DFT results

## monoclinic Ba2MgUS6 (space group #14)
HSE results
calculated lowest direct bandgap: 2.13 eV
calculated energy gap including spin-orbit interaction: 1.82 eV
calculated direct gap Eg,dir with spin-orbit coupling included: 1.82 eV